Simulation summary

Task: estimate the GGA-PBEsol result for Ge7 Si5 (Cm) (under biaxial strain of -3.6% in the (001) plane).
Answer: cell parameter a 12.61 Å, length of lattice vector b 3.809 Å, unit-cell parameter c 11.35 Å, ρ_calc 4.348 g/cm³, mean nearest-neighbor separation 2.349 Å and shortest Ge–X distance (X in the first shell) 2.351 Å

Task: estimate the GGA-PBEsol result for Ba1 Ge1 (Cmcm).
Answer: average DOS within approximately ±0.2 eV of the Fermi level 0.340 states/eV per atom and average vF 3.342 10⁵ m/s

Task: estimate the rev-vdW-DF2 result for Mo4 S2 Se1 Te5 (P3m1).
Answer: formation energy from the elements -0.45 eV atom⁻¹

Q: What does PBE+D3(BJ) give for Ge4 S7 Se1 (P3m1) (under biaxial strain of +3% in the (0001) plane)?
A: The strain energy is 16.77 meV/atom and the average in-plane stress (tensile positive) is 4.533 GPa.

Q: What does GGA-PBE give for Pb4 Se1 Te5 Zn2 (Pm)?
A: The electron effective mass m* is 0.39 mₑ.

Task: estimate the PW91 result for Ag1 B1 Pt3 (P6/mmm).
Answer: average DOS within approximately ±0.2 eV of the Fermi level 0.352 states/eV per atom

Q: What does PBE+SOC give for As1 Ga4 P2 Sb1 (P-42m) (constrained to the In₄P₂AsSb lattice)?
A: The calculated energy gap is 0.00 eV.

Task: estimate the GGA-PBEsol result for H3 K1 Mn1 (Pm-3m) (moments aligned ferromagnetically).
Answer: cell parameter a 3.797 Å, ρ_calc 2.945 g/cm³ and mean nearest-neighbor separation 2.056 Å

Q: What does WC give for Hf1 N2 W1 (P-3m1)?
A: The average DOS within approximately ±0.2 eV of the Fermi level is 0.218 states/eV per atom and the average vF is 4.250 10⁵ m/s.

Task: estimate the GGA-PBEsol result for O5 Ti1 W1 (Pmn2₁) (shear strain of +0.75% between the [010] and [100] directions).
Answer: calculated lowest direct bandgap 1.327 eV

Task: estimate the MACE-MPA-0 (machine-learned potential) result for Fe1 O4 Sb1 (Cmmm).
Answer: mean atomic volume 11.6 Å3/atom

Q: What does PBE+D3(BJ) give for Hf2ZrS6 (C2/m) (-3% biaxial strain in the (001) plane)?
A: The strain energy is 13.35 meV/atom and the average in-plane stress (tensile positive) is -3.508 GPa.